formula; case; method; remark; result
Si(111):CH3 (1 ML, atop every top Si); one impact of a neutral 25 eV Ar atom, 0° incidence, line of flight 1.03 Å from a H atom sitting 2.3 Å above the top and 1.30 Å from another H atom sitting 2.3 Å above the top, T_slab = 0 K, depths below the topmost host atom (negative above); r²SCAN molecular dynamics; one trajectory, not a mean; kinetic energy (KE) of the bombarding particle after 416.4 fs 0.09 eV
reconstructed F-terminated a-SiO2 surface; one impact of a neutral 25 eV Xe atom, incidence along the surface normal, lateral distance 0.56 Å to the F atom 1.4 Å below the top and 0.92 Å to the Si atom 2.3 Å below the top, slab temperature 0 K, at peak projectile force; r²SCAN molecular dynamics; "the total energy wasn't well conserved; one trajectory, not a mean; a learned potential made the glass"; kinetic energy E_kin of the bombarding particle 18.23 eV
clean W(110) surface; one impact of a neutral 75 eV Ar atom, normally incident, aimed 0.87 Å from a top-layer W atom and 0.84 Å from one 2.1 Å deep, substrate temperature 0 K, depths relative to the highest substrate atom, negative above it; r²SCAN molecular dynamics; one trajectory, not a mean; "kinetic energy (KE) of the bombarding particle after 0.7 fs 75.02 eV; kinetic energy (KE) of the bombarding particle after 4.1 fs 74.98 eV; kinetic energy (KE) of the bombarding particle after 7.5 fs 74.76 eV; kinetic energy (KE) of the bombarding particle after 10.9 fs 73.69 eV; kinetic energy (KE) of the bombarding particle after 14.4 fs 66.67 eV; kinetic energy (KE) of the bombarding particle after 18.4 fs 34.54 eV"
Si0.5Ge0.5(100)-(2×1), with one Cl on each dimer atom; one impact of a neutral 25 eV Xe atom, incident along the normal, aimed at a point 0.1 Å from the highest Si atom, on a line that passes 0.64 Å from Cl 1.9 Å above the top and 0.10 Å from Si at the top, slab at 0 K, depths below the host's highest atom, negative above it; r²SCAN molecular dynamics; one trajectory, not a mean; "kinetic energy (KE) of the bombarding particle after 1.3 fs 25.02 eV; kinetic energy (KE) of the bombarding particle after 11.6 fs 24.98 eV; kinetic energy (KE) of the bombarding particle after 22.3 fs 24.41 eV; kinetic energy (KE) of the bombarding particle after 33.4 fs 21.11 eV; kinetic energy (KE) of the bombarding particle after 43.3 fs 14.33 eV; kinetic energy (KE) of the bombarding particle after 46.2 fs 12.48 eV"
initially bare monoclinic HfO2(-111), after adding 10.7 HF per nm²; one impact of a neutral 25 eV Ar atom, incidence ⊥ surface, H 1.26 Å off the incident axis at depth 0.3 Å, F 1.79 Å off it at depth 0.2 Å, slab T = 0 K, depth from the top host atom (+ below, − above); r²SCAN molecular dynamics; "the total energy wasn't well conserved; one trajectory, not a mean"; "kinetic energy (KE) of the bombarding particle after 35.8 fs 9.26 eV; kinetic energy (KE) of the bombarding particle after 44.8 fs 2.52 eV; kinetic energy (KE) of the bombarding particle after 84.7 fs 2.44 eV; kinetic energy (KE) of the bombarding particle after 118.7 fs 3.04 eV; kinetic energy (KE) of the bombarding particle after 134.4 fs 3.08 eV; kinetic energy (KE) of the bombarding particle after 166.2 fs 3.10 eV"
β-phase Si3N4(0001), clean and reconstructed; one impact of a neutral 35 eV Ar atom, incidence ⊥ surface, N 1.78 Å off the incident axis at depth 0.8 Å, Si 0.46 Å off it at depth 1.9 Å, slab T = 0 K, depth from the top host atom (+ below, − above); r²SCAN molecular dynamics; one trajectory, not a mean; "kinetic energy (KE) of the bombarding particle after 34.5 fs 3.07 eV; kinetic energy (KE) of the bombarding particle after 51.3 fs 3.15 eV; kinetic energy (KE) of the bombarding particle after 68.5 fs 2.47 eV; kinetic energy (KE) of the bombarding particle after 84.7 fs 3.35 eV; kinetic energy (KE) of the bombarding particle after 115 fs 3.94 eV; kinetic energy (KE) of the bombarding particle after 130.1 fs 3.93 eV"
rearranged form of amorphous Al2O3 with F; one impact of a neutral 50 eV Ar atom, incident along the normal, on a line that passes 0.41 Å from Al 1.6 Å below the top and 1.94 Å from O 0.8 Å below the top, slab at 0 K, depths below the host's highest atom, negative above it; r²SCAN molecular dynamics; "one trajectory, not a mean; a learned potential made the glass"; "kinetic energy (KE) of the bombarding particle after 0.8 fs 50.05 eV; kinetic energy (KE) of the bombarding particle after 5 fs 49.99 eV; kinetic energy (KE) of the bombarding particle after 9.2 fs 49.30 eV; kinetic energy (KE) of the bombarding particle after 13.4 fs 45.55 eV; kinetic energy (KE) of the bombarding particle after 18.7 fs 20.56 eV; kinetic energy (KE) of the bombarding particle after 19.6 fs 14.25 eV"